Simulation summary

| Compound | Space group | Case | Functional | Remark | Result |
|---|---|---|---|---|---|
| AlGa$_2$Ti | I4/mmm | - | r2SCAN+SOC | - | density of states within about 0.2 eV of the Fermi level 0.382 states/eV per atom; mean Fermi velocity 5.244 10⁵ m/s |
| γ′-GaNi$_3$ | - | - | mBEEF | - | density of states within about 0.2 eV of the Fermi level 0.488 states/eV per atom; mean Fermi velocity 3.253 10⁵ m/s; spin polarisation near the Fermi level -55.85 %; largest spin moment on one atom 0.378 μB |
| Ni$_4$CoMn | Pmm2 | at 5 GPa | PBEsol | - | density of states within about 0.2 eV of the Fermi level 1.466 states/eV per atom; spin polarisation near the Fermi level -7.21 %; largest spin moment on one atom 1.972 μB |
| SnLuLa$_2$N | P4/mmm | - | AM05 | - | density of states within about 0.2 eV of the Fermi level 0.786 states/eV per atom |
| Pd$_2$CaAs$_2$ | I4/mmm | - | AM05 | - | density of states within about 0.2 eV of the Fermi level 0.373 states/eV per atom |
| AuPtRhTi | Pmmm | - | r2SCAN | doubtful: the average over energy may be far from the value at the Fermi level itself, and can even change the other way | density of states within about 0.2 eV of the Fermi level 0.343 states/eV per atom |
| CuRh$_2$Si | P4/mmm | - | r2SCAN | - | density of states within about 0.2 eV of the Fermi level 0.386 states/eV per atom; mean Fermi velocity 4.900 10⁵ m/s; Drude plasma energy (mean over directions) 5.149 eV; Drude plasma energy (in the basal plane) 5.350 eV; Drude plasma energy (along c) 4.722 eV; resistivity times mean free path, ρλ (mean over directions) 12.15 10⁻¹⁶ Ω m² |
| In$_4$Ag$_2$Y | P4/mmm | - | PBEsol | - | density of states within about 0.2 eV of the Fermi level 0.392 states/eV per atom; shear modulus (Hill average) 32.53 GPa; Young's modulus (Hill average) 84.71 GPa; elastic constant C11 111.8 GPa; elastic constant C12 46.84 GPa; elastic constant C13 52.42 GPa |
| Fe$_4$W | I4/mmm | - | LDA | - | density of states within about 0.2 eV of the Fermi level 0.790 states/eV per atom; spin polarisation near the Fermi level 14.38 %; largest spin moment on one atom 2.439 μB |
| InAg$_4$Sr | F-43m | on the lattice of SrPt4In | HISS+SOC | - | density of states within about 0.2 eV of the Fermi level 0.375 states/eV per atom |
| Ba2SrSc | F-43m | - | PBEsol | - | density of states within about 0.2 eV of the Fermi level 1.475 states/eV per atom; mean Fermi velocity 1.829 10⁵ m/s; shear modulus (Hill average) 10.12 GPa; Young's modulus (Hill average) 24.86 GPa; elastic constant C11 22.09 GPa; elastic constant C12 11.84 GPa |
| MgAu2ZnSn | P3m1 | on the lattice of MgAu2ZnAl | PBEsol | - | density of states within about 0.2 eV of the Fermi level 0.168 states/eV per atom |
| InMo$_3$ | P4/mmm | - | PBEsol | - | density of states within about 0.2 eV of the Fermi level 0.675 states/eV per atom; mean Fermi velocity 3.223 10⁵ m/s; shear modulus (Hill average) 76.87 GPa; Young's modulus (Hill average) 202.6 GPa; elastic constant C11 264.4 GPa; elastic constant C12 165.7 GPa |
| SnLu$_4$N$_2$S | P-6m2 | on the lattice of Sc4SnN2S | r2SCAN | - | density of states within about 0.2 eV of the Fermi level 0.238 states/eV per atom |
| Ti4In2CO | P-3m1 | - | r2SCAN+SOC | - | density of states within about 0.2 eV of the Fermi level 0.507 states/eV per atom |
| PtMoZr$_2$ | Fm-3m | - | LAK | - | density of states within about 0.2 eV of the Fermi level 0.360 states/eV per atom; mean Fermi velocity 4.084 10⁵ m/s |